| Compound | Space group | Functional | Alloy formation enthalpy from the P2/m parent compounds GeSi<sub>5</sub> and SnSi<sub>5</sub> [meV atom⁻¹] |
|---|---|---|---|
| SnGeSi10 | Pm | r2SCAN | -0.402 |